{"compound": "orthorhombic Tl2GaF5", "space_group": "Cmcm, No. 63", "method": "r²SCAN", "electrons per atom (filled shells, Tl 6s)": 1.9, "band centre from the valence band top (filled shells, Tl 6s) [eV]": -1.76, "electrons per atom (filled shells, Tl 6p)": 0.4, "band centre from the valence band top (filled shells, Tl 6p) [eV]": -2.75, "electrons per atom (filled shells, Ga 4s)": 0.4, "band centre from the valence band top (filled shells, Ga 4s) [eV]": -6.08}
{"compound": "monoclinic C14H18Cl4", "space_group": "P2_1/c, No. 14", "method": "r2SCAN+rVV10", "electrons per atom (filled shells, C 2p)": 3.1, "electrons per atom (filled shells, H 1s)": 0.7, "band centre from the valence band top (filled shells, H 1s) [eV]": -5.16, "electrons per atom (filled shells, Cl 3p)": 5.2, "band centre from the valence band top (filled shells, Cl 3p) [eV]": -2.33}
{"compound": "triclinic C28H26N2Te2", "space_group": "P-1, No. 2", "method": "r2SCAN+rVV10", "electrons per atom (filled shells, C 2p)": 2.9, "band centre from the valence band top (filled shells, C 2p) [eV]": -5.19, "electrons per atom (filled shells, H 1s)": 0.7, "band centre from the valence band top (filled shells, H 1s) [eV]": -5.88, "electrons per atom (filled shells, N 2p)": 3.2, "band centre from the valence band top (filled shells, N 2p) [eV]": -5.28}
{"compound": "monoclinic Ti2Ta4In3C3", "space_group": "C2/c, No. 15", "method": "r²SCAN", "electrons per atom (filled shells, Ti 3d)": 2.9, "band centre from the Fermi level (filled shells, Ti 3d) [eV]": -2.57, "electrons per atom (filled shells, Ta 5d)": 3.9, "band centre from the Fermi level (filled shells, Ta 5d) [eV]": -3.43, "electrons per atom (filled shells, In 5s)": 1.1, "band centre from the Fermi level (filled shells, In 5s) [eV]": -6.17}
{"compound": "MnNiSb6", "space_group": "C2/m", "method": "r²SCAN", "electrons per atom (filled shells, Mn 3d)": 5.6, "band centre from the Fermi level (filled shells, Mn 3d) [eV]": -3.25, "electrons per atom (filled shells, Ni 3d)": 8.9, "band centre from the Fermi level (filled shells, Ni 3d) [eV]": -2.53, "electrons per atom (filled shells, Sb 5s)": 1.8, "band centre from the Fermi level (filled shells, Sb 5s) [eV]": -9.56}
{"compound": "BaAgSn2S4", "space_group": "Cmcm", "method": "r2SCAN+rVV10", "electrons per atom (filled shells, Ag 4d)": 9.7, "band centre from the Fermi level (filled shells, Ag 4d) [eV]": -4.23, "electrons per atom (filled shells, Ba 5p)": 6.0, "band centre from the Fermi level (filled shells, Ba 5p) [eV]": -13.12, "electrons per atom (filled shells, Sn 5s)": 1.7, "band centre from the Fermi level (filled shells, Sn 5s) [eV]": -5.89}
{"compound": "rhombohedral In3O3N", "space_group": "R-3m, No. 166", "method": "r²SCAN", "electrons per atom (filled shells, N 2p)": 4.2, "band centre from the valence band top (filled shells, N 2p) [eV]": -1.74}
{"compound": "monoclinic Rh2CuZn", "space_group": "C2/m, No. 12", "method": "r²SCAN", "electrons per atom (filled shells, Rh 4d)": 8.4, "band centre from the Fermi level (filled shells, Rh 4d) [eV]": -2.43, "electrons per atom (filled shells, Cu 3d)": 9.7, "band centre from the Fermi level (filled shells, Cu 3d) [eV]": -2.71, "electrons per atom (filled shells, Zn 3d)": 10, "band centre from the Fermi level (filled shells, Zn 3d) [eV]": -7.18}
{"compound": "monoclinic ScCo2Si3", "space_group": "C2/m, No. 12", "method": "r²SCAN", "electrons per atom (filled shells, Sc 3d)": 1.9, "band centre from the Fermi level (filled shells, Sc 3d) [eV]": -2.38, "electrons per atom (filled shells, Co 3d)": 8.1, "band centre from the Fermi level (filled shells, Co 3d) [eV]": -2.10, "electrons per atom (filled shells, Si 3p)": 2.9, "band centre from the Fermi level (filled shells, Si 3p) [eV]": -4.49}
{"compound": "monoclinic Ag4Au", "space_group": "C2/m, No. 12", "method": "r²SCAN", "electrons per atom (filled shells, Ag 4d)": 9.9, "band centre from the Fermi level (filled shells, Ag 4d) [eV]": -4.73, "electrons per atom (filled shells, Au 5d)": 9.8, "band centre from the Fermi level (filled shells, Au 5d) [eV]": -4.35}
{"compound": "tetragonal Hf4AlSn", "space_group": "I422, No. 97", "method": "r²SCAN", "electrons per atom (filled shells, Hf 5d)": 3.0, "band centre from the Fermi level (filled shells, Hf 5d) [eV]": -1.29, "electrons per atom (filled shells, Al 3p)": 2.5, "band centre from the Fermi level (filled shells, Al 3p) [eV]": -2.45, "electrons per atom (filled shells, Sn 5s)": 1.2, "band centre from the Fermi level (filled shells, Sn 5s) [eV]": -8.28}
{"compound": "Y5AgSn3", "space_group": "P63/mcm", "method": "r²SCAN", "electrons per atom (filled shells, Sn 5p)": 3.2, "band centre from the Fermi level (filled shells, Sn 5p) [eV]": -2.12}
{"compound": "rhombohedral LaIrPd2Al4", "space_group": "R-3m, No. 166", "method": "r²SCAN", "electrons per atom (filled shells, Pd 4d)": 9.3, "band centre from the Fermi level (filled shells, Pd 4d) [eV]": -4.06, "electrons per atom (filled shells, Al 3p)": 2.1, "band centre from the Fermi level (filled shells, Al 3p) [eV]": -3.70}
{"compound": "cubic MnPdZnGa", "space_group": "F-43m, No. 216", "method": "r²SCAN", "electrons per atom (filled shells, Ga 4s)": 1.3, "band centre from the Fermi level (filled shells, Ga 4s) [eV]": -7.45, "electrons per atom (filled shells, Ga 4p)": 2.9, "band centre from the Fermi level (filled shells, Ga 4p) [eV]": -3.77}
{"compound": "orthorhombic Ca3Cd2Tl", "space_group": "Cmmm, No. 65", "method": "r²SCAN", "electrons per atom (filled shells, Cd 4d)": 10, "band centre from the Fermi level (filled shells, Cd 4d) [eV]": -8.96, "electrons per atom (filled shells, Tl 6s)": 1.8, "band centre from the Fermi level (filled shells, Tl 6s) [eV]": -6.60, "electrons per atom (filled shells, Tl 6p)": 3.3, "band centre from the Fermi level (filled shells, Tl 6p) [eV]": -1.39}
{"compound": "GdPdZn", "space_group": "P-62m", "method": "r²SCAN", "electrons per atom (filled shells, Gd 5d)": 2.3, "band centre from the Fermi level (filled shells, Gd 5d) [eV]": -2.36, "electrons per atom (filled shells, Gd 4f)": 7.1, "band centre from the Fermi level (filled shells, Gd 4f) [eV]": -5.41, "electrons per atom (filled shells, Pd 4d)": 9.3, "band centre from the Fermi level (filled shells, Pd 4d) [eV]": -3.49}
{"compound": "monoclinic Pd6Ag3Sb", "space_group": "P2_1/m, No. 11", "method": "r²SCAN", "electrons per atom (filled shells, Pd 4d)": 9.4, "band centre from the Fermi level (filled shells, Pd 4d) [eV]": -2.47, "electrons per atom (filled shells, Ag 4d)": 9.8, "band centre from the Fermi level (filled shells, Ag 4d) [eV]": -4.25, "electrons per atom (filled shells, Sb 5s)": 1.6, "band centre from the Fermi level (filled shells, Sb 5s) [eV]": -10.17}
{"compound": "monoclinic Mg2Co3", "space_group": "C2/m, No. 12", "method": "r²SCAN", "electrons per atom (filled shells, Co 3d)": 7.9, "band centre from the Fermi level (filled shells, Co 3d) [eV]": -2.61}
{"compound": "tetragonal Ca4LaTe5", "space_group": "I4/mmm, No. 139", "method": "r2SCAN+rVV10", "electrons per atom (filled shells, La 5d)": 2.3, "electrons per atom (filled shells, La 4f)": 0.2, "band centre from the Fermi level (filled shells, La 4f) [eV]": -2.61, "electrons per atom (filled shells, Te 5s)": 1.8, "band centre from the Fermi level (filled shells, Te 5s) [eV]": -12.06, "electrons per atom (filled shells, Te 5p)": 5.2}
{"compound": "monoclinic Na2PaU2S6", "space_group": "C2/m, No. 12", "method": "r2SCAN+rVV10", "electrons per atom (filled shells, S 3p)": 4.6, "band centre from the valence band top (filled shells, S 3p) [eV]": -3.76}
{"compound": "cubic YBi12O20", "space_group": "I23, No. 197", "method": "r²SCAN", "electrons per atom (filled shells, O 2p)": 5.0, "band centre from the Fermi level (filled shells, O 2p) [eV]": -2.31}
{"compound": "tetragonal YPt3Ga4", "space_group": "P4/mmm, No. 123", "method": "r²SCAN", "electrons per atom (filled shells, Y 4d)": 1.8, "band centre from the Fermi level (filled shells, Y 4d) [eV]": -2.75, "electrons per atom (filled shells, Pt 5d)": 9.0, "band centre from the Fermi level (filled shells, Pt 5d) [eV]": -3.86, "electrons per atom (filled shells, Ga 4s)": 1.1, "band centre from the Fermi level (filled shells, Ga 4s) [eV]": -7.05}
{"compound": "monoclinic In7Cr9S24", "space_group": "Cm, No. 8", "method": "r²SCAN", "electrons per atom (filled shells, In 5s)": 0.9, "band centre from the valence band top (filled shells, In 5s) [eV]": -6.72, "electrons per atom (filled shells, In 5p)": 1.5, "electrons per atom (filled shells, Cr 3d)": 4.7, "band centre from the valence band top (filled shells, Cr 3d) [eV]": -2.24, "electrons per atom (filled shells, S 3p)": 4.7}
{"compound": "monoclinic KInP2O7", "space_group": "P2_1/c, No. 14", "method": "r²SCAN", "electrons per atom (filled shells, K 3p)": 6.0, "band centre from the valence band top (filled shells, K 3p) [eV]": -11.02, "electrons per atom (filled shells, In 5s)": 0.5, "band centre from the valence band top (filled shells, In 5s) [eV]": -6.45, "electrons per atom (filled shells, In 5p)": 0.8, "band centre from the valence band top (filled shells, In 5p) [eV]": -4.73}
{"compound": "orthorhombic PdPtGe2", "space_group": "Pmc2_1, No. 26", "method": "r²SCAN", "electrons per atom (filled shells, Pd 4d)": 9.2, "band centre from the Fermi level (filled shells, Pd 4d) [eV]": -4.08, "electrons per atom (filled shells, Pt 5d)": 9.0, "band centre from the Fermi level (filled shells, Pt 5d) [eV]": -4.28, "electrons per atom (filled shells, Ge 4s)": 1.5, "band centre from the Fermi level (filled shells, Ge 4s) [eV]": -9.20}
{"compound": "hexagonal CaPd12", "space_group": "P6/mmm, No. 191", "method": "r²SCAN", "electrons per atom (filled shells, Pd 4d)": 9.3, "band centre from the Fermi level (filled shells, Pd 4d) [eV]": -2.42}
{"compound": "Y3In2Ga3O12 garnet", "method": "r²SCAN", "electrons per atom (filled shells, Y 4d)": 1.1, "band centre from the valence band top (filled shells, Y 4d) [eV]": -2.53, "electrons per atom (filled shells, In 5s)": 0.5, "band centre from the valence band top (filled shells, In 5s) [eV]": -4.65, "electrons per atom (filled shells, In 5p)": 0.7, "band centre from the valence band top (filled shells, In 5p) [eV]": -2.89}
{"compound": "trigonal Tb2O2Se", "space_group": "P-3m1, No. 164", "method": "r²SCAN", "electrons per atom (filled shells, Tb 5d)": 1.4, "band centre from the valence band top (filled shells, Tb 5d) [eV]": -3.45, "electrons per atom (filled shells, O 2p)": 4.9, "band centre from the valence band top (filled shells, O 2p) [eV]": -3.36, "electrons per atom (filled shells, Se 4p)": 4.7, "band centre from the valence band top (filled shells, Se 4p) [eV]": -1.81}
{"compound": "cubic Ti4N", "space_group": "Pm-3m, No. 221", "method": "r²SCAN", "electrons per atom (filled shells, Ti 3d)": 2.8, "band centre from the Fermi level (filled shells, Ti 3d) [eV]": -1.26, "electrons per atom (filled shells, N 2p)": 4.2, "band centre from the Fermi level (filled shells, N 2p) [eV]": -4.94}
{"compound": "orthorhombic Cs3Br2F", "space_group": "Cmcm, No. 63", "method": "r2SCAN+rVV10", "electrons per atom (filled shells, Cs 5p)": 6.0, "band centre from the valence band top (filled shells, Cs 5p) [eV]": -6.65, "electrons per atom (filled shells, Br 4p)": 5.8, "band centre from the valence band top (filled shells, Br 4p) [eV]": -0.69, "electrons per atom (filled shells, F 2p)": 5.9, "band centre from the valence band top (filled shells, F 2p) [eV]": -1.53}
{"compound": "monoclinic Rb2CePmSe4", "space_group": "P2/m, No. 10", "method": "r2SCAN+rVV10", "electrons per atom (filled shells, Se 4p)": 4.9, "band centre from the valence band top (filled shells, Se 4p) [eV]": -2.66}
{"compound": "orthorhombic BaCoSi2", "space_group": "Pmmn, No. 59", "method": "r²SCAN", "electrons per atom (filled shells, Ba 5p)": 5.9, "band centre from the Fermi level (filled shells, Ba 5p) [eV]": -13.64, "electrons per atom (filled shells, Co 3d)": 8.1, "band centre from the Fermi level (filled shells, Co 3d) [eV]": -1.80, "electrons per atom (filled shells, Si 3p)": 3.2, "band centre from the Fermi level (filled shells, Si 3p) [eV]": -3.57}